AgCu2SbSe4 in I-42m, neutral Sb-on-Se antisite defect, vs. pure elements, 32 atoms/cell by DFT (r2SCAN) => formation energy 0.9 eV
FePd3Cu in Cmcm, (100) surface, 5.8 Å film by DFT (r2SCAN) => density of states within about 0.2 eV of the Fermi level 0.596 states/eV per atom, spin polarisation near the Fermi level -66.05 %, largest spin moment on one atom 3.611 μB